Simulation summary

Compound, Symmetry, Method, Theoretical bandgap [eV]
As2 B5 P1 Sb2, Imm2, r²SCAN+SOC, 0.42